When AsInSe3 (No. 12) is calculated with r2SCAN+rVV10 shifted to the HSE06 gap, the calculated onset above band gap is 0.35 eV, the onset of direct absorption at 10 per μm is 2.96 eV, the direct absorption at 589 nm is 2.7 per μm and the efficiency of an ideal solar cell 0.5 μm thick by direct absorption is 18.4 %.